Compound  Symmetry  System  Method  Remark  Result
grain boundary diffusion of Se along the Σ5 (310)[001] symmetric tilt grain boundary in fcc Ag  -  -  DFT (PBEsol)  the same calculation in r2SCAN missed its lab check; may depend on the cell's width  E_m^[001] (Se interstitial/interstitialcy) 0.38 eV
clean Ru(0001)  -  reaction BuSH → SBu* + H* (by S-H scission; BuSH = butanethiol), surface cell area 1.01 nm²  rev-vdW-DF2//r2SCAN+rVV10  not checked against measurements  energy change of reaction from isolated reactants to adsorbed products -3.14 eV
β-silicon nitride  -  Pt_Si defect, -1 charge state, S = 1/2, symmetry close to C1  HSE06 hybrid DFT  -  spin population summed over all N atoms 0.40 electrons; spin population summed over all Pt atoms 0.54 electrons; spin population summed over all Si atoms 0.05 electrons
the first intermediate in the aqueous cleavage of the Si-O bond of SiF2-O in the ring SiF2O(SiH2O)4 (a cluster model of SiO2) by H3PO4  -  3 further explicit waters, etchant at 1 mol/L, associative path; at this point: adduct  B3LYP-D4/C-PCM  -  silicon–oxygen separation along the bond to the leaving group 1.648 Å
single Br_Si defect 0.6 Å beneath the Si-terminated (111) surface of C54-TiSi2  -  axis convention a < b < c, Br relaxes away from the substitutional site  rev-vdW-DF2  the clean surface is partly reconstructed  vertical position of Br above the clean surface's outermost atoms 0.35 Å; distance of Br from the ideal lattice position 1.34 Å; d_min(Br–Ti) 2.61 Å; Bader charge on Br -0.63 e; maximum displacement of the host atoms 0.30 Å
clean (110)-oriented NiAl surface  -  surface Ni atom (bonded to 6 Al and 4 Ni, and to O of the adsorbate; 0.2 Å below the adsorbate-free surface's top heavy atom; one of 2 alike) beside reacted O2 (split into 2 × O (on Al and Ni)), coverage = 1.08/nm2  r2SCAN+rVV10  other products may be lower  length of the shortest nickel–aluminum bond 2.37 Å; maximum Ni–Al bond length 2.65 Å; shortest Ni-Ni bond distance 2.63 Å; d_max(Ni–Ni) 2.95 Å; nickel–oxygen bond distance to the adsorbate 1.96 Å
Σ55 (9-52)[11-2] symmetric tilt grain boundary in bcc Nb  -  -  PBEsol + Landauer transport  the same calculation in r2SCAN missed its lab check  Sharvin-corrected specific resistance 0.629 fΩ m²; ⟨R⟩, average electron reflection probability 54.5 %; area-normalised Landauer conductance, G/A 0.8675 ×10¹⁵ S/m²
the aqueous cleavage of the Si-N bond of Si(NHSiH3)2F-NHSiH3 (a cluster model of silicon nitride) by water (helped by ethylenediamine)  -  3 further explicit waters, etchant at 1 mol/L, associative path  ωB97M-V/SMD//B3LYP-D4  this method missed its lab check; the change with temperature is unreliable; ωB97M-V's Si-N barriers are far below those from measured etch rates  ΔG‡ at 80 °C (maximum rise in G from the reactants or any prior minimum) 54.1 kJ/mol; log10 of the pseudo-first-order Eyring rate constant per bond in s⁻¹ at 80 °C and 1 mol/L etchant 4.9
HfBe2  P6/mmm, #191  at the r2SCAN equilibrium geometry  r2SCAN + Boltzmann transport with a constant mean free path  not checked against measurements; the lattice has imaginary phonons at 295 K in one or more functionals  three-axis-averaged transverse orbital Δρ/ρ(0) at Bℓ = 100 T nm (ℓ the mean free path) 0.26 %; three-axis-averaged transverse orbital Δρ/ρ(0) at Bℓ = 1000 T nm (ℓ the mean free path) 11 %; relative resistivity change from orbital motion in a longitudinal magnetic field, averaged over three axes at Bℓ = 100 T nm 0.11 %; relative resistivity change from orbital motion in a longitudinal magnetic field, averaged over three axes at Bℓ = 1000 T nm 3.8 %
amorphous SiO2 with 4.1 OH per nm²  -  reaction O-H* + Si(OH)(OtBu)3 → O-Si(OH)(OtBu)2* + tBuOH (Si(OH)(OtBu)3 = tris(tert-butoxy)(hydroxy)silane), 1.45 nm² cell, gas at 10 Pa  transition-state theory on ωB97M-V//r2SCAN+rVV10  r2SCAN+rVV10 missed its lab check on sticking probabilities; one patch of a glass that a learned potential made; the slab has a lower form; with estimated vibrations  log10(k/s⁻¹) from the adsorbed state at 250 °C -2.2
WF2⁻ formation by electron attachment to gas-phase WF2Cl with loss of a neutral chlorine atom  -  -  r2SCAN-D4//ωB97X-D3(BJ)  not checked against measurements; a ground state's spin is unsure  reaction threshold energy from thermochemistry at 0 K 3.38 eV
oxygen vacancy in amorphous In–Ga–Zn–O (In:Ga:Zn = 1:1:2)  -  independent structural model 5 with 162 atoms  HSE06 hybrid DFT  a learned potential made the glass; not checked against measurements  long-range E_m from the lowest-energy site in the +2 charge state 1.27 eV
Si at the (221)[1-10] Σ9 STGB of fcc Cu  -  occupying Cu lattice sites, 5.21 solutes per nm²  r2SCAN + Landauer transport  this method missed its lab check on pure metals' clean boundaries; may not be converged  Δγ_GB (specific resistance change from the clean GB) 0.118 fΩ m²; Sharvin-corrected specific resistance 0.367 fΩ m²; ⟨R⟩, average electron reflection probability 29.5 %; area-normalised Landauer conductance, G/A 0.8030 ×10¹⁵ S/m²
amorphous mixed oxide of indium, gallium and zinc in the atomic proportions 5:1:3  -  O atom (bonded to 2 In and 1 Zn; to 3 In and 1 Zn without the defect; 1.63 Å from the defect) at interstitial H (charge +1; as a hydroxyl; nearest metals Zn at 2.3 Å, In at 2.6 Å, In at 2.7 Å, In at 2.8 Å and In at 2.9 Å)  r2SCAN meta-GGA  not checked against measurements; a learned potential made the glass; without the cell's charged background, about 0.2 eV higher per unit of positive charge; with the core hole its sign may differ  O 1s binding energy shift in the initial-state approximation, relative to the O mean in the pristine film -0.41 eV; O 1s BE shift (initial state only, same atom, defective minus pristine) -0.04 eV
the reaction CH3C* → CH3* + C* on Al/Sc-terminated Al3Sc(111)  -  -  rev-vdW-DF2  not checked against measurements; an adsorbed atom has sunk below the surface  ΔE_rxn (species adsorbed separately) -0.37 eV
clean TiN (100) facet  -  reaction BuCCH → C6H10* (in which its C bonds to the surface's N; BuCCH = 1-hexyne), 1.16 nm² supercell, gas pressure 10 Pa  transition-state theory on r2SCAN+rVV10  this method missed its lab check on sticking probabilities; the product can fall back, so it assumes a further step that takes 1 s; with estimated vibrations  lg(r_net / s⁻¹) per site, competing pathways excluded, T = 150 °C -1.6; lg(r_net / s⁻¹) per site, competing pathways excluded, T = 250 °C -3.9; lg(r_net / s⁻¹) per site, competing pathways excluded, T = 350 °C -5.4; lg(r_net / s⁻¹) per site, competing pathways excluded, T = 450 °C -6.5